DFT results

When Ag2ZnSnTe4 (space group I-4) (temperature: 300) is calculated with Boltzmann equation in PET-MAD, on a structure that the potential relaxed and DFT didn't, the mean lattice thermal conductivity at 300 K by the Boltzmann equation in a learned potential is 1.88 W/(m K), the lattice thermal conductivity in its best direction at 300 K by the Boltzmann equation in a learned potential is 1.91 W/(m K), the lattice thermal conductivity in its worst direction at 300 K by the Boltzmann equation in a learned potential is 1.86 W/(m K), the ratio of the best direction's lattice thermal conductivity to the worst's at 300 K by the Boltzmann equation in a learned potential is 1.03, the mean lattice thermal conductivity with one isotope of each element at 300 K by the Boltzmann equation in a learned potential is 1.89 W/(m K) and the mean width of the phonons, as a share of their frequency, at 300 K by the Boltzmann equation in a learned potential is 3.16 %.

When PdO2 (space group P-3m1) (carriers: electrons) is calculated with PBEsol, with the gap widened to HSE06's, the electronic permittivity with the gap widened to HSE06's is 7.3 and the static permittivity with the gap widened to HSE06's is 9.8.

We ran HSE06 on monoclinic WTaNaSi4O14 (space group Pc) and found that its theoretical band gap is 4.36 eV.

When rhombohedral Ti3FeCu3TbO12 (space group R-3) is calculated with r2SCAN+U (remark: 4f moments left out), the net moment is 0.10 μB/atom.

We ran TASK on hexagonal AlGaTeSe (space group P6_3mc) and found that its theoretical excess of the least direct gap over the band gap in TASK is 0.49 eV.

When wurtzite beryllium selenide (space group P6_3mc) (temperature: 300) is calculated with r2SCAN, the lattice thermal conductivity along c at 300 K by the Boltzmann equation in r2SCAN is 80.42 W/(m K).

When monoclinic BFO (BiFeO3) (space group Cc) is calculated with HSE06, the net moment is 0.00 μB/atom. Experimentally, BiFeO3 (perovskite) has a saturation moment per atom of 0.01 μB (in a saturating field, 5 K, weak ferromagnetism of canted antiferromagnet, epitaxial film, SQUID magnetometry).

When tetragonal copper zinc silicon selenide (Cu2ZnSiSe4) (space group I-42m) (carriers: electrons) is calculated with a thermal average over PBEsol's bands (fitted to HSE06's, with spin-orbit coupling), the electrons' conductivity mass on HSE06's bands is 0.160 mₑ.